w-indium(III) nitride, substitutional Ti impurity at the In site, 1 of 18 replaced by r2SCAN meta-GGA -> substitutional energy -3.10 eV